pyrophyllite dehydroxylate (Al$_{2}$Si$_{4}$O$_{11}$), -1.5% uniaxial strain along [010] by DD-r²SCANH => calculated lowest direct bandgap 8.789 eV
orthorhombic IrCuIn$_{2}$ in Pmmm by r2SCAN meta-GGA => electronic density of states near the Fermi level (within about 0.2 eV) 0.354 states/eV per atom, mean Fermi velocity ⟨v$_{F}$⟩ 6.770 10⁵ m/s, intraband plasma frequency ω$_{p}$ (isotropic average) 5.590 eV, direction-averaged ρλ 13.16 10⁻¹⁶ Ω m²
monoclinic Hf$_{2}$MoC$_{3}$ in C2/m by HISS => calculated energy band gap 0.00 eV
cubic HfAuGa in F$\bar{4}$3m, +3% biaxial strain in the (001) plane by r2SCAN meta-GGA => E(ε) − E(0) 18.18 meV/atom, average in-plane normal stress (+ tensile, − compressive) 4.846 GPa